{"compound": "gaseous RuEt", "system": "name: ethylruthenium", "method": "ωB97X-D3(BJ)", "remark": "a species has a lower, rearranged form", "distance from central Ru to ligand C [Å]": 2.028}
{"compound": "gaseous RuMeF", "system": "name: fluoro(methyl)ruthenium", "method": "ωB97X-D3(BJ)", "Ru–C separation [Å]": 2.075, "Ru–F separation [Å]": 1.916, "θ_C-Ru-F [degrees]": 165}
{"compound": "the reactant complex of the gas-phase reaction Ru(EtCp)(dmpd) + Si(OH)4 → Ru(OSi(OH)3)(dmpd) + EtCpH", "system": "singlet; second reactant: a molecular model of a silanol, in a model with no Si-H; surface modeled: silica; EtCpH: 1-ethylcyclopentadiene, dmpd: 2,4-dimethylpentadienyl", "method": "ωB97X-D3(BJ)", "d(Ru–C) for the bond broken by the reaction [Å]": 2.17, "Mayer bond order of the Ru–C bond broken in the reaction": 2.27, "d(H–O) for the bond broken by the reaction [Å]": 0.98, "Mayer bond order of the H–O bond broken in the reaction": 0.86, "d(Ru–O) for the bond formed by the reaction [Å]": 3.53, "Mayer bond order of the new Ru–O bond made by the reaction": 0.00}
{"compound": "the gas-phase ligand exchange RuCp2 + AlCl3 → RuCpCl + AlCpCl2", "method": "ωB97X-D3(BJ)", "first reactant's reacting Ru–C bond length [Å]": 2.17, "MBO of the reacting Ru–C bond in reactant 1": 2.44, "Hirshfeld charge of Ru in the first reactant [e]": 0.30, "Al–Cl interatomic distance for the bond undergoing reaction in the second reactant [Å]": 2.07, "MBO of the reacting Al–Cl bond in reactant 2": 1.27, "aluminum partial charge in reactant 2 (Hirshfeld scheme) [e]": 0.54}